First-principles data

anhydrite (CaSO<sub>4</sub>), (100) facet, 7.0 Å film
functional: r²SCAN
average nearest-neighbor distance ⟨d<sub>NN</sub>⟩: 1.619 Å
film thickness t from the outermost nuclear positions: 5.820 Å
minimum atomic pair distance r<sub>min</sub>: 1.451 Å

chalcopyrite GaAgSe<sub>2</sub>(110) surface (I-42d), 6.3 Å film
functional: PBEsol
average nearest-neighbor distance ⟨d<sub>NN</sub>⟩: 2.412 Å
film thickness t from the outermost nuclear positions: 4.985 Å
minimum atomic pair distance r<sub>min</sub>: 2.314 Å

cassiterite (SnO<sub>2</sub>), (001) facet, 8.1 Å film
functional: PBE
average nearest-neighbor distance ⟨d<sub>NN</sub>⟩: 2.026 Å
film thickness t from the outermost nuclear positions: 6.723 Å
minimum atomic pair distance r<sub>min</sub>: 1.984 Å

ZnCo3Br8, sheet
functional: r²SCAN
average nearest-neighbor distance ⟨d<sub>NN</sub>⟩: 2.592 Å
thickness between the outermost atoms: 2.877 Å
lattice parameter a: 7.493 Å
average distance from Co to its 6 nearest neighbors: 2.591 Å
average distance from Zn to its 6 nearest neighbors: 2.610 Å

IrRu(11-20) surface (P-6m2), 4.1 Å film
functional: PBEsol
average nearest-neighbor distance ⟨d<sub>NN</sub>⟩: 2.472 Å
film thickness t from the outermost nuclear positions: 2.482 Å
minimum atomic pair distance r<sub>min</sub>: 2.445 Å

Mg3ZnO4, (100) film, about 8 Å thick, with Cu for the outermost Mg
functional: PBE
average nearest-neighbor distance ⟨d<sub>NN</sub>⟩: 2.078 Å
thickness between the outermost atoms: 6.734 Å
substituent–host NN distance in the slab: 1.990 Å

ordered Ta<sub>0.5</sub>Nb<sub>0.5</sub>B(010) surface (Amm2), 9.8 Å film
functional: PBEsol
average nearest-neighbor distance ⟨d<sub>NN</sub>⟩: 2.082 Å
film thickness t from the outermost nuclear positions: 8.000 Å
minimum atomic pair distance r<sub>min</sub>: 1.783 Å

wurtzite ZnTe(11-20) surface, 6.5 Å film
functional: PBE
average nearest-neighbor distance ⟨d<sub>NN</sub>⟩: 2.613 Å
film thickness t from the outermost nuclear positions: 4.669 Å
minimum atomic pair distance r<sub>min</sub>: 2.592 Å

Na<sub>2</sub>BrF(110) surface (P4/mmm), 14.0 Å film
functional: PBE
average nearest-neighbor distance ⟨d<sub>NN</sub>⟩: 2.564 Å
film thickness t from the outermost nuclear positions: 11.73 Å
minimum atomic pair distance r<sub>min</sub>: 2.254 Å

Zn3SSe2 (P3m1), (11-20) surface, 6.0 Å film
functional: PBE
average nearest-neighbor distance ⟨d<sub>NN</sub>⟩: 2.369 Å
film thickness t from the outermost nuclear positions: 4.383 Å
minimum atomic pair distance r<sub>min</sub>: 2.281 Å

AlAu(010) surface (P2<sub>1</sub>/m), 5.2 Å film
functional: PBE
average nearest-neighbor distance ⟨d<sub>NN</sub>⟩: 2.552 Å
film thickness t from the outermost nuclear positions: 3.312 Å
minimum atomic pair distance r<sub>min</sub>: 2.532 Å

WTaO<sub>4</sub>(010) surface (Cmmm), 3.5 Å film
functional: r²SCAN
average nearest-neighbor distance ⟨d<sub>NN</sub>⟩: 1.969 Å
film thickness t from the outermost nuclear positions: 2.635 Å
minimum atomic pair distance r<sub>min</sub>: 1.911 Å

graphite (C) (P63/mmc), sheet, 3 layers
functional: rev-vdW-DF2
average nearest-neighbor distance ⟨d<sub>NN</sub>⟩: 1.423 Å
thickness between the outermost atoms: 6.700 Å
mean interlayer d-spacing: 3.350 Å

ordered Cd<sub>0.5</sub>Hg<sub>0.5</sub>S(11-20) surface (R3m), 4.2 Å film
functional: PBE
average nearest-neighbor distance ⟨d<sub>NN</sub>⟩: 2.481 Å
film thickness t from the outermost nuclear positions: 2.479 Å
minimum atomic pair distance r<sub>min</sub>: 2.480 Å

BiIn(100) surface (P4/nmm), 14.7 Å film
functional: PBEsol
average nearest-neighbor distance ⟨d<sub>NN</sub>⟩: 3.088 Å
film thickness t from the outermost nuclear positions: 12.17 Å
minimum atomic pair distance r<sub>min</sub>: 3.055 Å

Hf<sub>3</sub>SSe<sub>5</sub> (R3), sheet, 1 layer
functional: r2SCAN+D3(BJ)
average nearest-neighbor distance ⟨d<sub>NN</sub>⟩: 2.606 Å
thickness between the outermost atoms: 3.131 Å
lattice parameter a: 6.460 Å